1. O_i point defect near the interface of a-Al₂O₃ on a-SiO₂, 2.0 Å into the amorphous Al2O3 from interface 1, bonded to 1 Al + 1 O at charge +1, bonded to 3 Al at charge -2: HISS (remark: one site in one model; includes a wider rearrangement of the stack; not converged with the cell's size; the same calculation in HSE06 missed its lab check) +1/0 trap level above the valence band edge of amorphous Al₂O₃ 1.27 eV
2. In_i point defect near the interface of a-Al₂O₃ on a-InGa₃Zn₂O₈, 5.7 Å into the amorphous InGa3Zn2O8 from interface 2, bonded to 6 O at charge +3, bonded to 1 In + 3 O at charge +1: HSE06 (remark: one site in one model; one charge is only metastable; the glass itself may hold the carrier; not converged with the cell's size; this method missed its lab check) +3/+1 trap level above the valence band edge of amorphous Al₂O₃ 2.62 eV, thermodynamic transition level (+3/+1), energy below the conduction band minimum of amorphous Al₂O₃ 2.81 eV